Simulation summary

formula  space group  functional  average H binding energy [eV/atom]  volume expansion on H insertion, relative to the empty host [%]  decomposition energy after full hydrogen extraction (negative if stable) [meV/atom]  energy relative to competing phases after complete removal of hydrogen [meV/atom]  average binding energy per H atom [eV]
CaNiGeH  P4/nmm  r²SCAN  0.59  7.1  21  21  0.59